PET-OMAD-S (machine-learned potential) predicts that AgCuIn4 (I422) has an elastic stiffness c44 of 11.88 GPa, a Poisson's ratio νH in the Hill approximation of 0.383, a longitudinal wave velocity of the polycrystalline aggregate of 3.214 km s⁻¹, a S-wave velocity of the polycrystalline material of 1.400 km s⁻¹ and a Debye temperature (elastic) of 172.0 K. GGA-PBEsol predicts that a neutral monovacancy (VAg) in hcp Ag (periodic cell with 36 atoms) (remark: doubtful: the k-mesh, or the interpolation on it, may be too coarse) has a density of states within about 0.4 eV of the Fermi energy of 0.300 states/eV per atom. GGA-PBE predicts that zincblende SiGe has an average volume per atom of 22 Å³/atom. HSE06@PBE predicts that a (11-20) film of GaP (about 8 Å thick, with N for the outermost P) has an E_vac − E_VBM of 5.8 eV. PBE+D3(BJ) predicts that SbAsNb2O8 (Pm) has a ΔEf of -2.0 eV per atom. GGA-PBE predicts that Li substituting for Mg (13-fold site) in MgAl (P2/m) (5.56% Li) has a density of states within about 0.4 eV of the Fermi energy of 0.392 states/eV per atom. r²SCAN predicts that neutral indium on the aluminum site (InAl) (site 1 of 2) in InGa3Al2As6 (P3m1) (periodic cell with 36 atoms) has a calculated maximum bandgap in the neighbourhood of the Fermi energy of 0.451 eV and a calculated energy gap between occupied and unoccupied states of 0.451 eV. MACE-MPA-0 (machine-learned potential) predicts that a (010)-oriented PtPd3Ni2Si3 surface (Amm2) (15.9 Å thick) has a surface formation energy of 1.7 J m⁻². SevenNet-0 (machine-learned potential) gives Mn substituting for Mo in MoGeSi (I4mm) (1 in 9) an energy of substitution of 1.1 eV. GGA-PBEsol gives a niobium atom occupying a tungsten lattice site (NbW) in hexagonal WSi2 (P6222) (site fraction 1/9) an energy of substitution of -1.0 eV. revPBE+SOC gives the (11-20) surface of nickeline (NiAs) (P63/mmc) (5.5 Å film) a density of states within about 0.4 eV of the Fermi energy of 0.664 states/eV per atom. GGA-PBE gives a (110)-oriented SnGeSSe surface (Pmc21) (8.8 Å thick) an E_vac − E_VBM of 4.8 eV.